r2SCAN+rVV10 predicts that a gain peak (mostly the symmetric Si-H stretch of SiH2 bonded to two Ge) in the infrared difference spectrum (after less before, reacting groups only, field normal to the surface, 20 cm-1 line width) of the step SiH2(g) → SiH2* (at neighbouring atoms of two dimers in one row (bare Ge and bare Ge)) on bare Si(001)-2×1 (A_cell = 2.4 nm²) (remark: the product may have lower forms) has a harmonic wavenumber of 2154 1/cm. HSE06 at r2SCAN's lattice predicts that the Al-Si pair (Al_Si–Si_N) in β-Si₃N₄ (space group #176) (charge +4, Cs symmetry, local vibrational mode: the 2nd highest of 3, mostly of atoms other than the defect's Al, in a phonon gap) (remark: its lab check passed, but had no case like this) has a harmonic wavenumber of 786 1/cm. PBEsol gives the band of the Si-O stretch of OH bonded to Si (mixed with the motion of the slab's own bonds; the higher in wavenumber of 2 such; one mode per cell) at the reacting site before the step O-H* + Si2Cl6 → O-Si(SiCl3)Cl2* + HCl (SiCl3 = trichlorosilyl) on amorphous SiO2 with 4.1 OH per nm² (1.5 nm² cell) (remark: such values missed their lab check in r2SCAN+rVV10; one small patch, and a learned potential made the glass) a harmonic wavenumber of 944 1/cm. RPBE at r2SCAN's lattice gives substitutional C on the O site in baddeleyite-type HfO₂ (charge +3, at a 3-fold site of O, C1 symmetry, local vibrational mode: the highest of 2) (remark: its lab check passed, but had no case like this) a harmonic wavenumber of 1012 1/cm.